When CrNb2CN2 in Immm, #71 ((001)-plane biaxial strain: +3.6%) is calculated with PET-OMat-S (machine-learned potential), the strain energy per atom is 36.91 meV per atom and the average of the two in-plane principal stresses (tension taken as positive) is 14.82 GPa. When rock-salt InN in Fm-3m, #225 (shear strain of +0.75% between the [110] and [001] directions) is calculated with WC (remark: doubtful: it includes the strain energy of another functional's geometry), the strain energy per atom is 0.247 meV per atom. When SnSi7C8 in Pm, #6 ((001)-plane biaxial strain: +1.5%) is calculated with PET-OMAD-S (machine-learned potential), the strain energy per atom is 7.697 meV per atom and the average of the two in-plane principal stresses (tension taken as positive) is 7.304 GPa. When Na3AsS4 in P-421c, #114 (ε_biax = +2.4% in the (100) plane, all other strains zero) is calculated with PBE, the strain energy per atom is 3.201 meV per atom and the average of the two in-plane principal stresses (tension taken as positive) is 1.104 GPa. We ran PBE on a 2D sheet of NbWReS6 (+1.2% in-plane biaxial strain) and found that its strain energy per atom is 3.993 meV per atom and its average in-plane stress (tensile positive) is 1.876 N/m. When CuNbO3 in R-3c, #167 (-3.6% axial strain along [1-100] at fixed cross-section) is calculated with PET-OMat-S (machine-learned potential), the strain energy per atom is 15.60 meV per atom and the uniaxial stress (tension positive) is -12.46 GPa. When Li2NbBiO6 in R3, #146 (+2% axial strain along [0001] at fixed cross-section) is calculated with MACE-MPA-0 (machine-learned potential), the strain energy per atom is 1.837 meV per atom and the uniaxial stress (tension positive) is 2.322 GPa. When a sheet of SnTe (+1.5% uniaxial strain in its plane, at right angles to a shortest lattice vector, other dimensions held) is calculated with PBE, the strain energy per atom is 1.330 meV per atom and the σ2D (uniaxial, tensile positive) is 0.629 N/m. When MnCoPd2 in Pmmm, #47 (+1% axial strain along [001] at fixed cross-section) is calculated with MACE-MPA-0 (machine-learned potential), the strain energy per atom is 1.023 meV per atom and the uniaxial stress (tension positive) is 2.255 GPa. When ScInN2 in Cm (-2.25% uniaxial strain along [010], other dimensions held) is calculated with PET-MAD-S 1.6+D3(BJ) (machine-learned potential), the strain energy per atom is 7.832 meV per atom and the uniaxial stress (tension positive) is -9.610 GPa. We ran LDA on NbAs2 in C2/m, #12 (shear strain of +1.5% between the [010] and [100] directions) and found that its strain energy per atom is 1.065 meV per atom and its shearing stress is 1.307 GPa. We ran PET-OMAD-S (machine-learned potential) on BeLa3PS4 in P-43m, #215 ((111)-plane biaxial strain: +2.4%) and found that its strain energy per atom is 7.878 meV per atom and its average of the two in-plane principal stresses (tension taken as positive) is 2.114 GPa. When Hf3SiO8 in Immm, #71 (+1.6% axial strain along [010] at fixed cross-section) is calculated with PBE, the strain energy per atom is 3.624 meV per atom and the uniaxial stress (tension positive) is 6.608 GPa. When Ca4Al6O13 in I-43m, #217 ((001)-plane biaxial strain: -3%) is calculated with PBE, the strain energy per atom is 11.22 meV per atom and the average of the two in-plane principal stresses (tension taken as positive) is -3.891 GPa. We ran r²SCAN on Zr2Ti2NbN5 in Immm (+1.5% biaxial strain in the (100) plane) (remark: doubtful) and found that its strain energy per atom is 7.631 meV per atom. When ZrI4 in P2/c (+1.2% uniaxial strain along [100]) is calculated with PBE+D3(BJ), the strain energy per atom is 0.210 meV per atom and the uniaxial stress (tension positive) is 0.174 GPa. When TaNb3Co8 in R3m, #160 ((0001)-plane biaxial strain: -3%) is calculated with CHGNet 0.3.0 (machine-learned potential), the strain energy per atom is 18.68 meV per atom and the average of the two in-plane principal stresses (tension taken as positive) is -8.832 GPa. We ran PBEsol on WMoN2 in Pmc21, #26 (ε_biax = -2.4% in the (010) plane, all other strains zero) (remark: doubtful) and found that its strain energy per atom is 37.04 meV per atom. When Li2GeWO6 in R-3, #148 (ε_biax = +3.6% in the (10-10) plane, all other strains zero) is calculated with LDA, the strain energy per atom is 31.27 meV per atom and the average of the two in-plane principal stresses (tension taken as positive) is 13.68 GPa. When CdInAlO4 in R3m, #160 (shear strain of +6.75% between the [11-20] and [0001] directions) is calculated with PBE, the strain energy per atom is 4.955 meV per atom and the shearing stress is 1.854 GPa. When TaTiC2 in P4/mmm, #123 (+1.6% [100] uniaxial strain) is calculated with PET-OMat-S (machine-learned potential), the strain energy per atom is 3.626 meV per atom and the uniaxial stress (tension positive) is 6.785 GPa. When Pb3ZrTi2O9 in Pm, #6 (+0.8% [001] uniaxial strain) is calculated with PBEsol, the strain energy per atom is 0.363 meV per atom and the uniaxial stress (tension positive) is 1.147 GPa. When Ge2SiN4 in P21/m (+1.6% biaxial strain in the (001) plane) is calculated with LDA (remark: doubtful), the strain energy per atom is 6.959 meV per atom. We ran PBEsol+D3(BJ) on GaN ((0001)-plane biaxial strain: +1%) and found that its strain energy per atom is 2.897 meV per atom and its average of the two in-plane principal stresses (tension taken as positive) is 4.102 GPa.